Simulation summary

initially bare amorphous Al<sub>2</sub>O<sub>3</sub> surface after substitution of 2 Br for each of 5.4 O atoms per nm², 1.11 nm² supercell by r2SCAN+rVV10 (remark: a rebuilt layer, which a real surface needn't reach; one patch of a glass that a learned potential made; the slab may be too thin) → VBM of the upper half of the slab vs. vacuum -7.63 eV, lowest empty level of the top half of the slab, measured from vacuum -3.24 eV
amorphous In-Zn-O with In:Zn = 1:3, In atom (with a share of the trapped electrons; neighbours O at 2.14, 2.19 and 2.22 Å; nearest metal In at 2.86 Å; 1.79 Å from the defect) at an O vacancy (charge 0; the missing O was bonded to 3 In and 1 Zn; nearest metals In at 1.8 Å, In at 2.0 Å, Zn at 2.5 Å, In at 2.7 Å and In at 3.5 Å) by HSE06 ΔSCF on r2SCAN geometries (remark: not checked against measurements; a learned potential made the glass; it may ionize in a larger cell) → In 3d binding energy relative to the average for indium in the defect-free film -0.58 eV
As-terminated In<sub>0.5</sub>Ga<sub>0.5</sub>As(001)/Al<sub>2</sub>O<sub>3</sub> heterostructure, O atom (bonded to 3 Al at 1.76 to 1.87 Å; 3.2 Å from the defect's centre; 5.0 Å into the amorphous Al2O3 from the interface) at an O vacancy (charge 0; 2.8 Å into the amorphous Al2O3 from the interface) in a stack by PBEsol ΔSCF on HSE06 geometries (remark: atoms' shifts narrowly missed their lab check; one small model of the interface; the alloy is an ordered stand-in; not converged with the cell's size) → O 1s XPS peak shift toward higher binding energy from the average position inside the amorphous Al<sub>2</sub>O<sub>3</sub> before the defect is introduced -0.44 eV, initial-state contribution to the O 1s core-level shift relative to the mean line position inside defect-free amorphous Al<sub>2</sub>O<sub>3</sub> -0.34 eV
insertion reaction Ta(CH<sub>3</sub>)<sub>3</sub>Cl<sub>2</sub> + SiF<sub>2</sub> → Ta(SiF<sub>2</sub>CH<sub>3</sub>)(CH<sub>3</sub>)<sub>2</sub>Cl<sub>2</sub> in the gas phase by PBE0-D3(BJ)//ωB97X-D3(BJ) (remark: the same calculation in ωB97M-V missed its lab check on transition metals' reaction enthalpies) → reaction enthalpy ΔH<sub>r</sub> (298 K) -160.0 kJ/mol
initially bare Si(100), with buckled dimers (p(2×2)), then modified (added Cl: 8.5 per nm²), recoil ejection of SiCl2 from the surface, kick along the outward normal to the group SiCl2 as a whole, which has 2 Si-Si bonds to the surface and whose Si lies 3.57 Å below the highest atom, 1.18 nm² cell at 0 K, one trajectory after a recoil of 6.226 eV by r2SCAN molecular dynamics → SiCl<sub>2</sub> displacement along the outward normal at t = 15.65 fs 0.53 Å, SiCl<sub>2</sub> displacement along the outward normal at t = 32.38 fs 1.02 Å, SiCl<sub>2</sub> displacement along the outward normal at t = 56.02 fs 1.55 Å, SiCl<sub>2</sub> displacement along the outward normal at t = 91.79 fs 2.00 Å, SiCl<sub>2</sub> displacement along the outward normal at t = 203.08 fs 2.51 Å, SiCl<sub>2</sub> displacement along the outward normal at t = 310.4 fs 3.02 Å
ZrSi<sub>2</sub> (Cmcm, #63), Pd in solid solution, rich limits from the elemental reference phases or the onset of spontaneous vacancy formation, neglecting secondary compound phases by PBEsol on r2SCAN geometries (remark: the same calculation in r2SCAN missed its lab check) → equilibrium E<sub>a</sub> for Zr-vacancy-assisted diffusion from the ground-state site, Zr-rich 11.56 eV, Q (V_Si mechanism, equilibrium, Zr-rich, from the most stable site) 1.75 eV, Q (V_Zr mechanism, equilibrium, Si-rich, from the most stable site) 5.87 eV, equilibrium E<sub>a</sub> for Si-vacancy-assisted diffusion from the ground-state site, Si-rich 2.89 eV
SiO<sub>2</sub> on the {0001} faces of 4H-SiC, O atom (bonded to 2 Si at 1.61 to 1.75 Å with an angle of 127°; 2.6 Å from the defect's centre; 0.8 Å into the amorphous SiO2 from the interface at the Si face (0001) of 4H-SiC) at a C vacancy (charge -2; 1.3 Å into the 4H-SiC from the interface at the Si face (0001) of 4H-SiC) in a stack by HSE06 ΔSCF (remark: atoms' shifts narrowly missed their lab check; one small model of the interface) → O 1s XPS peak shift toward higher binding energy from the average position inside the amorphous SiO<sub>2</sub> before the defect is introduced -2.88 eV
a-InGaZnO (In:Ga:Zn = 1:3:2), O atom (bonded to 1 In, 1 Ga and 1 Zn; 2.47 Å from the defect) at interstitial H (charge -1; as H on metal; nearest metals In at 1.8 Å, In at 2.3 Å, Ga at 2.4 Å, Ga at 2.7 Å and Ga at 3.1 Å) by DFT-r2SCAN (remark: not checked against measurements; a learned potential made the glass; usually not the lowest form at this charge; includes a lasting rearrangement of the glass; without the cell's charged background, about 0.2 eV higher per unit of positive charge; with the core hole its sign may differ) → ΔE<sub>B</sub>(O 1s, initial state) with respect to the pristine-film O average -0.33 eV, initial-state ΔBE(O 1s) vs. the same atom without the defect -0.35 eV
Cu<sub>2</sub>Al<sub>3</sub> (P-3m1, #164), antisite mixing between the sublattices, degree of long-range order η = 0.75, 1 for perfect order, 0 for a random alloy by DFT-PBEsol (remark: a cell changed shape, which a film might not allow) → minimum Cu–Cu nearest-neighbor distance 2.44 Å, smallest separation between any copper atom and its nearest aluminum neighbour 2.37 Å, minimum Al–Al nearest-neighbor distance 2.50 Å
reaction Ir(C2H4)2(Cp)* + O* → Ir(C2H4)2* + cyclo[CH(O)CHCHCHCH]* on Ir(111) precovered with 5.0 O per nm², supercell area of 1.61 nm² by harmonic transition-state theory on r2SCAN+rVV10//rev-vdW-DF2 (remark: the same calculation in rev-vdW-DF2 missed its lab check on clean surfaces' barriers; the path may rise further; only an estimate, as no saddle converged; may be too fast, as any rise to the separated fragments isn't counted) → common logarithm of the rate constant of the forward reaction in s⁻¹ per site, at 200 °C and unit coverages -3.0, common logarithm of the rate constant of the forward reaction in s⁻¹ per site, at 300 °C and unit coverages -0.1, common logarithm of the rate constant of the forward reaction in s⁻¹ per site, at 400 °C and unit coverages 2.0
gaseous Ti(NMe2)2(OH), name: bis(dimethylamido)(hydroxo)titanium by binary-encounter-Bethe (BEB) theory on G0W0 levels//ωB97X-D3(BJ) (remark: not checked against measurements) → electron collisional ionisation rate coefficient in a Maxwellian plasma with kT_e = 2 eV 1.1e-15 m³/s, electron collisional ionisation rate coefficient in a Maxwellian plasma with kT_e = 3 eV 6.8e-15 m³/s, electron collisional ionisation rate coefficient in a Maxwellian plasma with kT_e = 5 eV 3.7e-14 m³/s, electron collisional ionisation rate coefficient in a Maxwellian plasma with kT_e = 10 eV 1.7e-13 m³/s
chromium adatom on ruthenium (10-10) by DFT-PBEsol (remark: the same calculation in r2SCAN+rVV10 missed its lab check on metal adatoms) → ΔE<sub>ads</sub> from the free atom (negative = exothermic) -4.115 eV
bare (10-10) face of beta-Si<sub>3</sub>N<sub>4</sub>, C atom (in CH3; bonded to 3 H, and to Si of the surface; one of 2 alike) of reacted AlMe3 (split into CH3Al (on N) and 2 × CH3 (on Si)), areal coverage of 0.76 per square nanometer by PBEsol ΔSCF on r2SCAN+rVV10 geometries (remark: its lab check passed, but had no case like this; other products may be lower) → C 1s binding energy (referenced to the vacuum level of the adsorbate-free surface, calibrated to one measured line) 290.17 eV
gas-phase ion-pair formation e⁻ + VHEt3 → VHEt2⁺ (rearranged) + C2H5⁻ + e⁻ by ωB97M-V//ωB97X-D3(BJ) (remark: not checked against measurements; unsure, as CCSD(T) disagrees; a ground state's spin is unsure) → reaction threshold energy from thermochemistry at 0 K 8.55 eV
hydroxylated α-cristobalite SiO<sub>2</sub>(101) (single silanols, 4.9 OH/nm²), band of the O-H stretch of hydrogen-bonded OH bonded to Si (the higher in wavenumber of 2 such; one mode per cell) at the reacting site after the step O-Ru(EtCp)* + N2H4 → O-Ru(NHNH2)* + EtCpH (earlier: Ru(EtCp)(dmpd) binds at O-H and loses dmpd as Hdmpd; dmpd = 2,4-dimethylpentadienyl), 1.6 nm² surface cell by rev-vdW-DF2 (remark: not checked against measurements; the product may have lower forms) → per-cell infrared absorption intensity for light polarized normal to the surface 14 km/mol
isolated slab of 4 cation layers cleaved from bulk rutile TiO<sub>2</sub> (P42/mnm) along the (110) plane, each face: 1 O sites substituted by 2 Cl per site, 2×1 cell, 38 Å² by r2SCAN+rVV10 (remark: not checked against measurements) → layer-averaged cation Bader charge (cation layer 1 from the surface, mean of top and bottom) 2.30 e, layer-averaged cation Bader charge (cation layer 2 from the surface, mean of top and bottom) 2.35 e